Relaxed structures from a DFT study of these cases:
- Mo(CO)6 adsorbed on a full inhibitor layer of benzenethiol (bound by PhSH → C6H5S* + ½ H2; 2.0 per nm²) on bare W(110)
- the reaction [C6H5S]* + Mo(CO)6 → [C6H5S]Mo(CO)5* + CO at a full inhibitor layer of benzenethiol (bound by PhSH → C6H5S* + ½ H2; 2.0 per nm²) on bare W(110)
- the reaction Mo(CO)6 → Mo(CO)5* + CO* at a full inhibitor layer of benzenethiol (bound by PhSH → C6H5S* + ½ H2; 2.0 per nm²) on bare W(110)
- Mo(CO)6 adsorbed on a full inhibitor layer of benzenethiol (bound by PhSH → C6H5S* + ½ H2; 2.0 per nm²), less one molecule per cell, on bare W(110)

They can include metastable forms and reference structures, such as a clean host or a free molecule. Learned potentials proposed many of the starting structures, and made any amorphous part.

A slab (C24H15MoO6S3W84), relaxed in r2SCAN+rVV10 with the first 42 atoms held:
133
Lattice="12.9382 0 0 -5.9863 11.47 0 0 0 27.5" pbc="T T F"
W 3.862 0.273 6
W 11.586 0.819 6
W 6.373 1.365 6
W 1.159 1.912 6
W 8.883 2.458 6
W 3.669 3.004 6
W -1.545 3.55 6
W 6.179 4.096 6
W 0.965 4.643 6
W 8.69 5.189 6
W 3.476 5.735 6
W -1.738 6.281 6
W 5.986 6.827 6
W 0.772 7.374 6
W 8.497 7.92 6
W 3.283 8.466 6
W -1.931 9.012 6
W 5.793 9.558 6
W 0.579 10.104 6
W -4.635 10.651 6
W 3.09 11.197 6
W 0 0 8.235
W 7.724 0.546 8.235
W 2.51 1.092 8.235
W 10.235 1.639 8.235
W 5.021 2.185 8.235
W -0.193 2.731 8.235
W 7.531 3.277 8.235
W 2.317 3.823 8.235
W 10.042 4.37 8.235
W 4.828 4.916 8.235
W -0.386 5.462 8.235
W 7.338 6.008 8.235
W 2.124 6.554 8.235
W -3.09 7.101 8.235
W 4.635 7.647 8.235
W -0.579 8.193 8.235
W 7.145 8.739 8.235
W 1.931 9.285 8.235
W -3.283 9.832 8.235
W 4.441 10.378 8.235
W -0.772 10.924 8.235
W 0.773 7.375 10.448
W 3.864 0.256 10.467
W 11.586 0.813 10.488
W 6.359 1.364 10.458
W 1.173 1.922 10.477
W 8.877 2.455 10.488
W 3.679 3.008 10.475
W -1.557 3.531 10.481
W 6.199 4.091 10.462
W 0.954 4.65 10.488
W 8.691 5.206 10.476
W 3.474 5.732 10.46
W -1.726 6.274 10.488
W 5.97 6.822 10.467
W 8.495 7.931 10.474
W 3.278 8.46 10.493
W -1.935 9.009 10.461
W 5.798 9.546 10.459
W 0.576 10.098 10.492
W -4.648 10.666 10.463
W 3.089 11.196 10.466
W 5.008 2.171 12.61
W 7.521 3.256 12.602
W -0.378 5.474 12.593
W 4.675 7.64 12.636
W 7.139 8.722 12.61
W 1.921 9.268 12.633
W -0.796 10.955 12.633
W 6.937 11.451 12.603
W 7.667 0.535 12.729
W 2.476 1.077 12.658
W 10.218 1.611 12.711
W 2.306 3.851 12.694
W 4.886 4.912 12.713
W 7.341 5.972 12.658
W 2.126 6.575 12.727
W -3.062 7.103 12.691
W -0.563 8.204 12.726
W -3.315 9.88 12.716
W 4.457 10.323 12.729
W -0.202 2.73 12.755
W 10.045 4.361 12.755
S 1.572 2.383 14.567
S 11.051 2.988 14.605
S 8.918 5.773 14.566
C 3.972 6.349 14.614
C -1.601 9.723 14.616
C 2.663 10.499 14.607
C 10.821 0.185 14.822
C 8.67 1.489 14.824
C 2.515 3.919 14.846
C 3.962 3.881 14.76
C 1.815 5.18 14.85
C -3.092 7.316 14.842
C -1.65 7.271 14.847
C -3.79 8.584 14.769
C 7.911 0.269 14.901
C 10.115 1.446 14.859
C 4.71 5.106 14.886
C 2.528 6.43 14.902
H 4.539 7.259 14.894
C -0.869 8.477 14.903
H 2.11 9.582 14.886
C -3.044 9.811 14.891
C 4.105 10.416 14.9
H -1.048 10.645 14.881
H 11.865 0.197 15.144
H 8.198 2.42 15.144
H 4.441 2.945 15.065
H 8.097 8.578 15.082
H 0.777 5.152 15.175
H -1.2 6.334 15.169
H 5.635 5.129 15.445
H -3.449 10.648 15.444
H 7.012 0.24 15.504
H 2.155 7.222 15.54
H 0.026 8.498 15.512
H 4.488 9.612 15.515
O 4.448 1.045 16.67
O 1.692 9.212 17.406
C 4.732 0.297 17.487
O -2.733 8.228 17.868
C 0.805 9.682 17.954
C -2.026 9.039 18.247
Mo -0.762 10.482 19.005
C 6.482 0.44 19.774
C -2.313 11.257 20.112
O 7.18 1.23 20.209
C -0.293 9.241 20.576
O 2.824 0.221 20.737
O -0.03 8.566 21.458

A slab (C24H15MoO6S3W84), relaxed in r2SCAN+rVV10 with the first 42 atoms held:
133
Lattice="12.9382 0 0 -5.9863 11.47 0 0 0 27.5" pbc="T T F"
W 3.862 0.273 6
W 11.586 0.819 6
W 6.373 1.365 6
W 1.159 1.912 6
W 8.883 2.458 6
W 3.669 3.004 6
W -1.545 3.55 6
W 6.179 4.096 6
W 0.965 4.643 6
W 8.69 5.189 6
W 3.476 5.735 6
W -1.738 6.281 6
W 5.986 6.827 6
W 0.772 7.374 6
W 8.497 7.92 6
W 3.283 8.466 6
W -1.931 9.012 6
W 5.793 9.558 6
W 0.579 10.104 6
W -4.635 10.651 6
W 3.09 11.197 6
W 0 0 8.235
W 7.724 0.546 8.235
W 2.51 1.092 8.235
W 10.235 1.639 8.235
W 5.021 2.185 8.235
W -0.193 2.731 8.235
W 7.531 3.277 8.235
W 2.317 3.823 8.235
W 10.042 4.37 8.235
W 4.828 4.916 8.235
W -0.386 5.462 8.235
W 7.338 6.008 8.235
W 2.124 6.554 8.235
W -3.09 7.101 8.235
W 4.635 7.647 8.235
W -0.579 8.193 8.235
W 7.145 8.739 8.235
W 1.931 9.285 8.235
W -3.283 9.832 8.235
W 4.441 10.378 8.235
W -0.772 10.924 8.235
W 0.774 7.374 10.448
W 3.864 0.256 10.466
W 11.587 0.813 10.488
W 6.359 1.364 10.458
W 1.173 1.921 10.477
W 8.877 2.455 10.488
W 3.679 3.008 10.475
W -1.557 3.531 10.481
W 6.199 4.091 10.463
W 0.955 4.649 10.489
W 8.691 5.207 10.477
W 3.474 5.731 10.461
W -1.726 6.274 10.488
W 5.97 6.821 10.468
W 8.495 7.93 10.474
W 3.278 8.459 10.493
W -1.935 9.009 10.46
W 5.798 9.546 10.459
W 0.576 10.097 10.492
W -4.649 10.666 10.462
W 3.089 11.196 10.465
W 5.008 2.171 12.61
W 7.522 3.256 12.602
W -0.377 5.474 12.594
W 4.675 7.639 12.636
W 7.138 8.722 12.608
W 1.922 9.27 12.634
W -0.795 10.955 12.631
W 6.936 11.452 12.604
W 7.667 0.534 12.729
W 2.476 1.077 12.657
W 10.218 1.612 12.709
W 2.307 3.849 12.697
W 4.886 4.91 12.713
W 7.342 5.973 12.659
W 2.127 6.575 12.728
W -3.06 7.103 12.692
W -0.56 8.204 12.725
W -3.315 9.876 12.71
W 4.455 10.323 12.728
W -0.202 2.73 12.756
W 10.045 4.363 12.754
S 1.572 2.38 14.572
S 11.05 2.994 14.602
S 8.921 5.777 14.568
C 3.971 6.348 14.614
C -1.588 9.723 14.609
C 2.66 10.502 14.624
C 10.817 0.195 14.812
C 8.665 1.496 14.82
C 3.963 3.879 14.762
C -3.086 7.319 14.846
C -1.643 7.272 14.839
C -3.782 8.589 14.779
C 7.908 0.275 14.905
C 10.11 1.454 14.855
C 2.516 3.917 14.85
C 4.71 5.106 14.886
C 1.815 5.178 14.852
C 2.527 6.428 14.901
H 4.539 7.258 14.893
C -0.857 8.477 14.897
H 2.107 9.588 14.909
C -3.03 9.81 14.884
C 4.106 10.425 14.9
H -1.037 10.645 14.878
H 11.86 0.209 15.128
H 8.191 2.426 15.14
H 4.444 2.945 15.068
H 8.105 8.59 15.089
H 0.777 5.15 15.178
H -1.194 6.336 15.168
H 5.636 5.129 15.445
H -3.438 10.67 15.394
H 7.007 0.253 15.503
H 2.153 7.22 15.54
H 0.018 8.502 15.536
H 4.502 9.625 15.512
O 4.63 0.999 16.68
O 7.243 10.731 16.936
C 3.956 0.476 17.443
C -4.787 10.864 17.616
O -2.173 8.151 17.893
C -2.529 9.179 18.234
Mo -3.174 11.028 18.874
C 2.156 1.401 19.503
O 1.796 2.43 19.84
C -1.571 11.137 20.154
C -4.273 10.129 20.361
O -0.682 11.182 20.868
O -4.877 9.639 21.196

A slab (C24H15MoO6S3W84), relaxed in r2SCAN+rVV10 with the first 42 atoms held:
133
Lattice="12.9382 0 0 -5.9863 11.47 0 0 0 27.5" pbc="T T F"
W 3.862 0.273 6
W 11.586 0.819 6
W 6.373 1.365 6
W 1.159 1.912 6
W 8.883 2.458 6
W 3.669 3.004 6
W -1.545 3.55 6
W 6.179 4.096 6
W 0.965 4.643 6
W 8.69 5.189 6
W 3.476 5.735 6
W -1.738 6.281 6
W 5.986 6.827 6
W 0.772 7.374 6
W 8.497 7.92 6
W 3.283 8.466 6
W -1.931 9.012 6
W 5.793 9.558 6
W 0.579 10.104 6
W -4.635 10.651 6
W 3.09 11.197 6
W 0 0 8.235
W 7.724 0.546 8.235
W 2.51 1.092 8.235
W 10.235 1.639 8.235
W 5.021 2.185 8.235
W -0.193 2.731 8.235
W 7.531 3.277 8.235
W 2.317 3.823 8.235
W 10.042 4.37 8.235
W 4.828 4.916 8.235
W -0.386 5.462 8.235
W 7.338 6.008 8.235
W 2.124 6.554 8.235
W -3.09 7.101 8.235
W 4.635 7.647 8.235
W -0.579 8.193 8.235
W 7.145 8.739 8.235
W 1.931 9.285 8.235
W -3.283 9.832 8.235
W 4.441 10.378 8.235
W -0.772 10.924 8.235
W 8.926 2.429 10.43
W -1.537 3.528 10.44
W 3.441 5.756 10.432
W 0.754 7.39 10.432
W 3.098 11.19 10.435
W 3.874 0.282 10.472
W 11.612 0.809 10.458
W 6.363 1.369 10.491
W 1.193 1.926 10.47
W 3.682 3.024 10.485
W 6.19 4.113 10.502
W 0.948 4.659 10.47
W 8.676 5.173 10.511
W -1.75 6.28 10.491
W 5.965 6.814 10.532
W 8.482 7.896 10.516
W 3.273 8.465 10.482
W -1.94 9.013 10.462
W 5.801 9.534 10.471
W 0.573 10.105 10.48
W -4.644 10.665 10.45
W 12.934 -0.001 12.587
W 7.734 3.11 12.601
W -0.375 5.466 12.589
W 1.914 9.276 12.602
W 7.736 0.465 12.702
W 2.529 1.111 12.654
W 10.271 1.598 12.69
W 5.083 2.206 12.658
W -0.223 2.705 12.692
W 2.242 3.851 12.699
W 10.112 4.347 12.728
W 4.558 5.015 12.742
W 2.069 6.648 12.697
W -3.097 7.061 12.717
W 4.624 7.66 12.723
W -0.615 8.255 12.701
W 7.157 8.814 12.671
W -3.311 9.873 12.651
W 4.429 10.389 12.654
W -0.757 10.998 12.771
W 7.203 5.883 12.927
C 6.167 4.085 13.566
C 6.571 7.259 14.219
O 6.306 2.966 14.319
C -2.417 8.345 14.261
O 5.886 8.35 14.425
S 1.405 2.394 14.531
S 9.138 5.617 14.472
S 11.127 2.968 14.606
C 1.312 5.247 14.63
C 2.76 10.512 14.574
C 10.93 0.181 14.736
C 10.222 1.434 14.843
C 8.789 1.474 14.844
C -1.065 8.274 14.85
C -3.239 9.457 14.769
C 4.198 10.429 14.826
C 8.005 0.273 14.883
C 2.1 4.037 14.851
C 3.521 4.14 14.92
H 0.231 5.17 14.858
C 1.928 6.529 14.913
C 3.355 6.606 14.875
H 2.245 9.578 14.854
C -2.592 10.712 14.903
C 4.158 5.404 14.967
C -1.141 10.764 14.986
H 11.978 0.17 15.055
C -0.435 9.52 15.087
H 8.326 2.395 15.181
H 4.083 3.265 15.225
H -4.202 9.279 15.215
H 2.851 0.087 15.314
H 3.8 7.517 15.265
H 1.339 7.305 15.378
H -0.751 7.385 15.387
H 4.604 9.617 15.409
H 5.267 0.166 15.473
H 7.14 0.252 15.53
H 5.114 5.47 15.464
H 0.527 9.537 15.584
Mo 7.494 6.196 16.271
C 7.001 4.265 16.673
C 7.727 8.153 16.757
O 6.693 3.271 17.166
C 5.879 6.567 17.306
O 7.675 9.173 17.293
C 8.561 5.965 17.903
O 4.916 6.8 17.9
O 9.209 5.847 18.848

A slab (C24H15MoO6S3W84), relaxed in r2SCAN+rVV10 with the first 42 atoms held:
133
Lattice="12.9382 0 0 -5.9863 11.47 0 0 0 27.5" pbc="T T F"
W 3.862 0.273 6
W 11.586 0.819 6
W 6.373 1.365 6
W 1.159 1.912 6
W 8.883 2.458 6
W 3.669 3.004 6
W -1.545 3.55 6
W 6.179 4.096 6
W 0.965 4.643 6
W 8.69 5.189 6
W 3.476 5.735 6
W -1.738 6.281 6
W 5.986 6.827 6
W 0.772 7.374 6
W 8.497 7.92 6
W 3.283 8.466 6
W -1.931 9.012 6
W 5.793 9.558 6
W 0.579 10.104 6
W -4.635 10.651 6
W 3.09 11.197 6
W 0 0 8.235
W 7.724 0.546 8.235
W 2.51 1.092 8.235
W 10.235 1.639 8.235
W 5.021 2.185 8.235
W -0.193 2.731 8.235
W 7.531 3.277 8.235
W 2.317 3.823 8.235
W 10.042 4.37 8.235
W 4.828 4.916 8.235
W -0.386 5.462 8.235
W 7.338 6.008 8.235
W 2.124 6.554 8.235
W -3.09 7.101 8.235
W 4.635 7.647 8.235
W -0.579 8.193 8.235
W 7.145 8.739 8.235
W 1.931 9.285 8.235
W -3.283 9.832 8.235
W 4.441 10.378 8.235
W -0.772 10.924 8.235
W 0.773 7.375 10.446
W 3.867 0.251 10.476
W 11.581 0.815 10.48
W 6.358 1.367 10.455
W 1.16 1.909 10.494
W 8.875 2.452 10.487
W 3.679 3.006 10.476
W -1.557 3.529 10.476
W 6.198 4.094 10.459
W 0.951 4.651 10.477
W 8.691 5.201 10.476
W 3.475 5.736 10.455
W -1.727 6.274 10.49
W 5.968 6.819 10.461
W 8.499 7.93 10.472
W 3.277 8.461 10.483
W -1.941 9.005 10.458
W 5.801 9.553 10.463
W 0.571 10.095 10.494
W -4.632 10.672 10.477
W 3.091 11.191 10.462
W 5.032 2.183 12.617
W 7.525 3.247 12.612
W -0.388 5.467 12.6
W 4.673 7.652 12.633
W 7.117 8.664 12.586
W 1.916 9.276 12.631
W -0.78 10.952 12.635
W 6.925 11.395 12.625
W 7.662 0.529 12.721
W 10.233 1.6 12.689
W -0.182 2.752 12.747
W 2.318 3.871 12.655
W 10.046 4.331 12.746
W 4.893 4.91 12.715
W 7.347 5.963 12.657
W 2.12 6.593 12.696
W -3.082 7.093 12.711
W -0.559 8.206 12.721
W 4.432 10.318 12.748
W 2.522 1.143 12.754
W -3.305 9.842 12.756
C -4.361 11.3 13.992
S 11.024 2.968 14.598
S 8.946 5.689 14.554
C 4.014 6.418 14.595
C 2.557 10.545 14.638
S 1.58 2.531 14.684
C -1.427 9.56 14.656
C 8.584 1.544 14.773
C 10.029 1.473 14.847
C 2.522 4.046 14.79
C 3.973 3.968 14.807
C -1.553 7.106 14.784
C -3.65 8.458 14.842
C 10.706 0.211 14.926
C 7.822 0.33 14.902
C 4.731 5.176 14.906
C 1.834 5.311 14.851
C 2.574 6.529 14.888
C -2.996 7.178 14.861
H 4.598 7.327 14.856
C -0.736 8.29 14.902
H 1.98 9.645 14.917
C 3.994 10.452 14.94
O -5.275 11.138 14.85
C -2.859 9.646 14.958
H -0.867 10.456 14.97
H 8.117 2.482 15.091
H -1.119 6.146 15.071
H 4.413 3.031 15.153
H 0.814 5.29 15.224
H 8.251 8.503 15.179
H 11.734 0.219 15.257
H 5.665 5.199 15.448
H 6.909 0.336 15.482
H 2.222 7.346 15.504
H 0.162 8.258 15.505
H 4.371 9.634 15.541
H -3.18 10.415 15.644
O 4.495 0.752 16.903
C 3.444 1.18 17.091
Mo 1.6 1.98 17.419
C 0.718 0.123 17.463
C -0.242 2.831 17.726
C 2.451 3.81 17.699
O 7.181 10.576 17.658
O -1.255 3.311 17.961
O 2.924 4.823 17.959
C 1.806 1.748 19.345
O 1.934 1.609 20.481

A slab (C23H15MoO5S3W84), relaxed in r2SCAN+rVV10 with the first 42 atoms held:
131
Lattice="12.9382 0 0 -5.9863 11.47 0 0 0 27.5" pbc="T T F"
W 3.862 0.273 6
W 11.586 0.819 6
W 6.373 1.365 6
W 1.159 1.912 6
W 8.883 2.458 6
W 3.669 3.004 6
W -1.545 3.55 6
W 6.179 4.096 6
W 0.965 4.643 6
W 8.69 5.189 6
W 3.476 5.735 6
W -1.738 6.281 6
W 5.986 6.827 6
W 0.772 7.374 6
W 8.497 7.92 6
W 3.283 8.466 6
W -1.931 9.012 6
W 5.793 9.558 6
W 0.579 10.104 6
W -4.635 10.651 6
W 3.09 11.197 6
W 0 0 8.235
W 7.724 0.546 8.235
W 2.51 1.092 8.235
W 10.235 1.639 8.235
W 5.021 2.185 8.235
W -0.193 2.731 8.235
W 7.531 3.277 8.235
W 2.317 3.823 8.235
W 10.042 4.37 8.235
W 4.828 4.916 8.235
W -0.386 5.462 8.235
W 7.338 6.008 8.235
W 2.124 6.554 8.235
W -3.09 7.101 8.235
W 4.635 7.647 8.235
W -0.579 8.193 8.235
W 7.145 8.739 8.235
W 1.931 9.285 8.235
W -3.283 9.832 8.235
W 4.441 10.378 8.235
W -0.772 10.924 8.235
W 0.774 7.376 10.447
W 3.867 0.257 10.468
W 11.588 0.813 10.487
W 6.359 1.365 10.46
W 1.172 1.918 10.474
W 8.876 2.455 10.486
W 3.68 3.006 10.473
W -1.559 3.533 10.477
W 6.2 4.091 10.462
W 0.953 4.649 10.485
W 8.691 5.208 10.476
W 3.474 5.731 10.46
W -1.725 6.275 10.487
W 5.969 6.821 10.468
W 8.495 7.931 10.473
W 3.278 8.459 10.492
W -1.934 9.011 10.46
W 5.799 9.546 10.459
W 0.576 10.097 10.494
W -4.648 10.668 10.464
W 3.088 11.196 10.464
W 5.002 2.174 12.615
W 7.524 3.255 12.602
W -0.374 5.475 12.594
W 4.676 7.638 12.639
W 7.14 8.722 12.609
W 1.922 9.27 12.636
W -0.795 10.958 12.638
W 6.936 11.45 12.609
W 7.668 0.534 12.73
W 2.466 1.086 12.667
W 10.22 1.612 12.703
W 2.306 3.859 12.678
W 10.052 4.358 12.747
W 4.888 4.914 12.714
W 7.342 5.97 12.658
W 2.128 6.579 12.725
W -3.061 7.103 12.689
W -0.56 8.206 12.728
W -3.314 9.879 12.712
W 4.455 10.324 12.727
W -0.191 2.723 12.76
S 1.563 2.374 14.612
S 11.059 2.998 14.592
S 8.927 5.767 14.559
C 3.979 6.345 14.618
C -1.585 9.71 14.607
C 2.668 10.508 14.626
C 10.822 0.202 14.805
C 8.673 1.501 14.821
C 10.117 1.461 14.847
C 2.518 3.922 14.821
C 3.965 3.877 14.757
C 1.818 5.181 14.839
C -3.079 7.305 14.841
C -1.638 7.26 14.844
C -3.778 8.571 14.767
C 7.917 0.281 14.907
C 4.712 5.101 14.89
C 2.533 6.428 14.898
H 4.547 7.252 14.904
C -0.855 8.465 14.902
H 2.116 9.594 14.916
C -3.028 9.794 14.876
C 4.114 10.431 14.899
H -1.041 10.63 14.896
H 11.868 0.223 15.113
H 8.199 2.431 15.145
H 4.44 2.941 15.073
H 8.114 8.57 15.086
H 0.783 5.152 15.177
H -1.188 6.323 15.168
H 5.637 5.119 15.45
H -3.426 10.629 15.433
H 7.019 0.258 15.511
H 2.161 7.214 15.545
H 0.022 8.494 15.537
H 4.514 9.637 15.516
O 7.167 10.187 16.831
O 4.441 0.733 16.933
C -5.321 11.243 16.889
C 3.339 1.049 17.004
Mo 1.399 1.645 17.212
C -0.524 2.267 17.573
C 2.047 3.521 17.738
O 11.367 2.584 17.909
O 2.396 4.552 18.091
C 1.491 1.142 19.104
O 1.551 0.842 20.214

A slab (C18H10MoO6S2W84), relaxed in r2SCAN+rVV10 with the first 42 atoms held:
121
Lattice="12.9382 0 0 -5.9863 11.47 0 0 0 25" pbc="T T F"
W 3.862 0.273 6
W 11.586 0.819 6
W 6.373 1.365 6
W 1.159 1.912 6
W 8.883 2.458 6
W 3.669 3.004 6
W -1.545 3.55 6
W 6.179 4.096 6
W 0.965 4.643 6
W 8.69 5.189 6
W 3.476 5.735 6
W -1.738 6.281 6
W 5.986 6.827 6
W 0.772 7.374 6
W 8.497 7.92 6
W 3.283 8.466 6
W -1.931 9.012 6
W 5.793 9.558 6
W 0.579 10.104 6
W -4.635 10.651 6
W 3.09 11.197 6
W 0 0 8.235
W 7.724 0.546 8.235
W 2.51 1.092 8.235
W 10.235 1.639 8.235
W 5.021 2.185 8.235
W -0.193 2.731 8.235
W 7.531 3.277 8.235
W 2.317 3.823 8.235
W 10.042 4.37 8.235
W 4.828 4.916 8.235
W -0.386 5.462 8.235
W 7.338 6.008 8.235
W 2.124 6.554 8.235
W -3.09 7.101 8.235
W 4.635 7.647 8.235
W -0.579 8.193 8.235
W 7.145 8.739 8.235
W 1.931 9.285 8.235
W -3.283 9.832 8.235
W 4.441 10.378 8.235
W -0.772 10.924 8.235
W -1.556 3.533 10.45
W 6.186 4.103 10.444
W 3.47 5.729 10.45
W 0.773 7.374 10.447
W -4.632 10.654 10.437
W 3.868 0.25 10.462
W 11.576 0.811 10.502
W 6.38 1.374 10.489
W 1.159 1.9 10.488
W 8.875 2.44 10.478
W 3.687 3.001 10.464
W 0.956 4.651 10.468
W 8.683 5.187 10.484
W -1.725 6.276 10.472
W 5.966 6.824 10.461
W 8.489 7.932 10.465
W 3.29 8.46 10.484
W -1.935 9.003 10.451
W 5.803 9.577 10.486
W 0.571 10.105 10.487
W 3.09 11.185 10.524
W 2.498 1.07 12.643
W 5 2.162 12.592
W 10.054 4.346 12.647
W -0.394 5.455 12.595
W 7.326 5.989 12.649
W 4.648 7.648 12.634
W 7.116 8.734 12.596
W -0.775 10.936 12.64
W 10.305 1.688 12.742
W -0.208 2.768 12.661
W 7.514 3.284 12.689
W 2.329 3.827 12.664
W 4.862 4.906 12.692
W 2.13 6.523 12.708
W -3.102 7.117 12.673
W -0.616 8.186 12.718
W 1.849 9.173 12.666
W -3.308 9.855 12.699
W 6.958 11.424 12.721
W 7.709 0.534 12.783
W 4.365 10.326 12.806
C 11.421 0.485 14.188
C 2.801 10.168 14.326
C 8.085 1.899 14.351
S 1.513 2.4 14.521
S 8.964 5.692 14.506
C 3.937 6.332 14.621
C -1.6 9.672 14.621
O 12.615 0.219 14.715
C 3.926 3.864 14.748
O 7.551 2.961 14.805
C 2.474 3.902 14.819
C -3.075 7.244 14.831
C -3.777 8.513 14.765
O 1.994 9.278 14.768
C 4.677 5.088 14.873
C 1.782 5.165 14.854
C 2.498 6.396 14.897
C -1.633 7.218 14.85
H 4.49 7.25 14.904
C -0.875 8.427 14.902
C -3.046 9.75 14.877
H -1.04 10.586 14.903
H 4.407 2.929 15.056
H 8.108 8.506 15.066
Mo 9.515 0.472 15.217
H 0.742 5.135 15.171
H -1.175 6.282 15.166
H 5.608 5.093 15.424
H 2.095 7.249 15.426
H 0.068 8.467 15.429
H -3.464 10.572 15.444
C 9.952 2.198 16.236
C 7.924 0.103 16.443
C 4.702 10.875 16.496
O 10.164 3.183 16.775
O 1.032 11.302 17.085
O 5.346 10.245 17.196

A slab (C18H10MoO6S2W84), relaxed in r2SCAN+rVV10 with the first 42 atoms held:
121
Lattice="12.9382 0 0 -5.9863 11.47 0 0 0 25" pbc="T T F"
W 3.862 0.273 6
W 11.586 0.819 6
W 6.373 1.365 6
W 1.159 1.912 6
W 8.883 2.458 6
W 3.669 3.004 6
W -1.545 3.55 6
W 6.179 4.096 6
W 0.965 4.643 6
W 8.69 5.189 6
W 3.476 5.735 6
W -1.738 6.281 6
W 5.986 6.827 6
W 0.772 7.374 6
W 8.497 7.92 6
W 3.283 8.466 6
W -1.931 9.012 6
W 5.793 9.558 6
W 0.579 10.104 6
W -4.635 10.651 6
W 3.09 11.197 6
W 0 0 8.235
W 7.724 0.546 8.235
W 2.51 1.092 8.235
W 10.235 1.639 8.235
W 5.021 2.185 8.235
W -0.193 2.731 8.235
W 7.531 3.277 8.235
W 2.317 3.823 8.235
W 10.042 4.37 8.235
W 4.828 4.916 8.235
W -0.386 5.462 8.235
W 7.338 6.008 8.235
W 2.124 6.554 8.235
W -3.09 7.101 8.235
W 4.635 7.647 8.235
W -0.579 8.193 8.235
W 7.145 8.739 8.235
W 1.931 9.285 8.235
W -3.283 9.832 8.235
W 4.441 10.378 8.235
W -0.772 10.924 8.235
W -1.558 3.529 10.45
W 6.185 4.104 10.444
W -4.631 10.659 10.444
W 3.864 0.252 10.46
W 11.581 0.797 10.472
W 6.374 1.375 10.489
W 1.158 1.906 10.488
W 8.865 2.443 10.472
W 3.685 3.003 10.468
W 0.957 4.656 10.469
W 8.685 5.186 10.488
W 3.467 5.73 10.453
W -1.722 6.28 10.468
W 5.967 6.819 10.46
W 0.778 7.383 10.457
W 8.488 7.933 10.468
W 3.288 8.462 10.49
W -1.931 9.002 10.452
W 5.801 9.564 10.489
W 0.573 10.108 10.491
W 3.086 11.191 10.507
W 4.994 2.158 12.594
W -0.388 5.459 12.588
W 4.653 7.638 12.639
W 7.134 8.703 12.594
W -0.789 10.936 12.639
W 2.496 1.071 12.655
W 10.27 1.698 12.738
W -0.192 2.747 12.658
W 7.5 3.285 12.679
W 2.324 3.823 12.678
W 10.055 4.379 12.657
W 4.86 4.907 12.695
W 7.326 5.986 12.655
W 2.134 6.526 12.717
W -3.093 7.107 12.678
W -0.609 8.189 12.717
W 1.878 9.198 12.72
W -3.306 9.856 12.695
W -5.965 11.446 12.68
W 7.703 0.515 12.784
W 4.424 10.344 12.782
C 7.995 1.836 14.36
C 2.562 10.33 14.431
C 5.459 11.214 14.36
S 1.502 2.386 14.524
C 10.732 2.459 14.515
S 8.951 5.713 14.524
C 3.936 6.326 14.622
C -1.62 9.693 14.622
O 7.573 2.945 14.802
C 2.471 3.896 14.833
C 3.923 3.858 14.755
C -3.097 7.27 14.833
C -3.802 8.54 14.755
O 1.931 9.286 14.817
O 6.638 11.353 14.802
C 4.677 5.081 14.874
C 1.782 5.16 14.863
C 2.498 6.392 14.904
C -1.657 7.244 14.863
H 4.489 7.245 14.905
C -0.896 8.449 14.904
C -3.067 9.774 14.874
H -1.061 10.609 14.905
H 4.404 2.923 15.061
H 8.084 8.534 15.061
Mo 9.487 0.404 15.199
H 0.74 5.132 15.177
H -1.199 6.307 15.176
H 5.604 5.088 15.433
H 2.099 7.245 15.437
H 0.044 8.489 15.437
H -3.489 10.598 15.434
O 10.872 2.688 15.671
C 8.116 0.697 16.659
C 4.384 10.778 16.652
O 7.318 0.817 17.472
O 4.853 10.114 17.46
